First-principles data

crystal  symmetry  system  theory  result
Ag2Au2SnSb  P4mm  -  r²SCAN  lattice parameter along the a axis 4.174 Å; unit-cell edge length c 7.064 Å; calculated density 11.47 g cm⁻³; average nearest-neighbor distance 2.813 Å; average distance between Ag and its 9 nearest neighbours 2.951 Å; average distance between Au and its 9 nearest neighbours 2.922 Å
NbSbP2O10  P4mm  +0.8% (001) biaxial strain  r²SCAN  lattice parameter along the a axis 6.493 Å; unit-cell edge length c 3.920 Å; calculated density 4.388 g cm⁻³; average nearest-neighbor distance 1.628 Å; min. Nb–1NN distance 1.779 Å; d_max from Nb to its first coordination shell 2.141 Å
PtPdAgAl  P4mm  -  r²SCAN  lattice parameter along the a axis 2.892 Å; unit-cell edge length c 7.239 Å; calculated density 11.97 g cm⁻³; average nearest-neighbor distance 2.648 Å
MgScPt  Cmcm  -1.5% (001) biaxial strain  r²SCAN  lattice parameter along the a axis 4.262 Å; b lattice parameter 9.113 Å; unit-cell edge length c 5.670 Å; calculated density 7.973 g cm⁻³; average nearest-neighbor distance 2.741 Å; min. Pt–1NN distance 2.737 Å